First-principles data

GaSc<sub>2</sub>N<sub>3</sub> in P-3m1, In substituting for Sc, sublattice concentration 1/8
functional: rev-vdW-DF2
remark: doubtful: the cell isn't fully relaxed
substitution energy: 5.0 eV

orthorhombic IrSi, Ga substituting for Si, sublattice concentration 1/16
functional: PET-OMat-S (machine-learned potential)
substitution energy: 0.8 eV

wurtzite CdS, Mg substituting for Cd, sublattice concentration 1/18
functional: MACE-MPA-0 (machine-learned potential)
substitution energy: -1.5 eV

AlAs, Te substituting for As, sublattice concentration 1/16
functional: revPBE
remark: doubtful: it includes the strain energy of another functional's geometry
substitution energy: 1.3 eV

LiCs<sub>2</sub>Cl<sub>3</sub> in P2<sub>1</sub>/m, Te substituting for Cl (7-fold site), sublattice concentration 1/12
functional: MACE-MPA-0 (machine-learned potential)
substitution energy: 3.3 eV

Hf3C2N in I4/mmm, Zr substituting for Hf (next to 2 C and 4 N), 1 in 15
functional: MACE-MPA-0 (machine-learned potential)
substitution energy: 0.3 eV

C<sub>2</sub>As<sub>2</sub>Te in P-3m1, S substituting for Te, sublattice concentration 1/7
functional: PET-OMat-S (machine-learned potential)
remark: doubtful: it includes the strain energy of another functional's geometry
substitution energy: -0.2 eV

GeSi<sub>4</sub>C in P3m1, Sb substituting for Ge, sublattice concentration 1/4
functional: r2SCAN
substitution energy: 0.7 eV

LiH in Fm-3m, Co substituting for Li, sublattice concentration 1/27
functional: PBE
substitution energy: 1.2 eV

PdPtTe<sub>2</sub>S<sub>2</sub> in Pm, Br substituting for S (next to 2 Pd and 1 Pt), sublattice concentration 1/8
functional: PET-OMat-S (machine-learned potential)
remark: doubtful: it includes the strain energy of another functional's geometry
substitution energy: -0.1 eV

Si<sub>3</sub>CO<sub>8</sub> in C2, Al substituting for Si (site 2 of 2), sublattice concentration 1/12
functional: r2SCAN
remark: doubtful: it includes the strain energy of another functional's geometry
substitution energy: 2.3 eV

NbMoSe<sub>4</sub> in P-6m2, Bi substituting for Mo, sublattice concentration 1/4
functional: SevenNet-l3i5 (machine-learned potential)
remark: doubtful: it includes the strain energy of another functional's geometry
substitution energy: 3.4 eV

Al<sub>2</sub>Ti<sub>4</sub>CN in P-3m1, Si substituting for Al, sublattice concentration 1/8
functional: PBEsol
substitution energy: -0.4 eV

Pb<sub>6</sub>SeTe<sub>5</sub> in P-1, Sb substituting for Te (site 2 of 3), sublattice concentration 1/10
functional: PBEsol
remark: doubtful: it includes the strain energy of another functional's geometry
substitution energy: 1.2 eV

Zr<sub>2</sub>HfS<sub>6</sub> in P-3m1, Ti substituting for Hf, sublattice concentration 1/4
functional: PET-OMat-S+D3(BJ) (machine-learned potential)
substitution energy: 1.1 eV

As2S3 in C2/m, Se substituting for As (6-fold site), 1 in 12
functional: r²SCAN+D3(BJ)-ATM
remark: doubtful: it includes the strain energy of another functional's geometry
substitution energy: 1.7 eV

Al<sub>2</sub>PtRu in Fm-3m, Cu substituting for Pt, sublattice concentration 1/8
functional: SevenNet-l3i5 (machine-learned potential)
substitution energy: 1.9 eV

rock-salt SnSb in Fm-3m, As substituting for Sn, 1 in 16
functional: PET-OMAD-S (machine-learned potential)
substitution energy: 0.3 eV

HfTaS3Se in P3m1, niobium on the hafnium site, sublattice concentration 1/4
functional: r²SCAN+rVV10
substitution energy: 2.0 eV

ordered Si<sub>0.5</sub>Ge<sub>0.5</sub> in P-6m2, Ga substituting for Si (next to 4 Si), sublattice concentration 1/36
functional: MACE-MPA-0 (machine-learned potential)
substitution energy: 0.3 eV

InBNSb in R3m, C substituting for N, 1 in 7
functional: MACE-MPA-0 (machine-learned potential)
substitution energy: 1.4 eV

NbTiGe<sub>4</sub> in C2, Mg substituting for Ti, sublattice concentration 1/5
functional: PET-OMat-S (machine-learned potential)
substitution energy: 1.9 eV

VOF in R-3m, Ti substituting for vanadium, sublattice concentration 1/8
functional: PBEsol
substitution energy: -1.6 eV

ordered ScTe<sub>0.5</sub>Se<sub>0.5</sub> in P3m1, I substituting for Te (site 2 of 3), sublattice concentration 1/9
functional: LDA
remark: doubtful: it includes the strain energy of another functional's geometry
substitution energy: 0.5 eV